Computed values

We ran SOGGA on Ir3Cu in P4/mmm and found that its bulk modulus is 321 GPa.

We ran optPBE-vdW on the Hf3Pt2NiAl3(10-10) surface in P-62m, hexagonal (18.3 Å slab) (remark: doubtful) and found that its density of states within about 0.2 eV of the Fermi level is 0.482 states/eV per atom.

When γ-TeO2 is calculated with DFT-LDA, the theoretical widest gap near the Fermi level is 2.906 eV and the theoretical gap between filled and empty levels is 2.906 eV. As measured, TeO2 (α, P41212) has an optical gap of 3.75 eV.

We ran OFR2 on LiLaPd in P-62m, hexagonal (remark: doubtful: it includes the strain energy of another functional's geometry) and found that its energy of formation is -0.53 eV per atom.

We ran HSE on the (100) surface of Pd4Ge in Cmmm (4.0 Å film) and found that its work function is 4.79 eV.

We ran HSE on the FePdSb4(010) surface in P2_1/c, monoclinic (6.4 Å slab) (remark: doubtful: the cells may differ in a second way, such as a distortion that only some of them made, so their differences needn't come from the stated change) and found that its work function is 4.51 eV.

When neutral V_Hf (13-fold site) in Hf6RuAl2 in P-62m, hexagonal (27 atoms/cell) is calculated with r²SCAN, the mean outward shift of the defect site's first shell of neighbours is -0.002 Å and the largest shift of a host atom is 0.104 Å.

When Au3Cu7 in C2/m, monoclinic is calculated with r2SCAN+SOC, the theoretical band gap is 0.00 eV.

We ran PET-OMAD-S (machine-learned potential) on neutral V_In in Y3Pt2AgIn3 in P31m, trigonal (27-atom supercell, referenced to the pure elements) and found that its defect formation energy is 1.18 eV.

When neutral N_i in Mg3Pd12Ga in P4/mmm, tetragonal (32 atoms/cell) is calculated with HSE, the density of states within about 0.4 eV of the Fermi level is 0.533 states/eV per atom.

We ran r²SCAN on the TiCoNiGa(110) surface in F-43m, cubic (6.1 Å slab) (remark: doubtful: it includes the strain energy of another functional's geometry) and found that its surface energy is 2.12 J/m².

We ran r²SCAN on Ti2Cu3Al in P6_3/mmc, hexagonal and found that its lattice constant a is 4.944 Å, its lattice constant c is 7.881 Å, its density is 6.237 g/cm³, its mean distance to the nearest neighbour is 2.558 Å and its shortest distance between two atoms is 2.408 Å.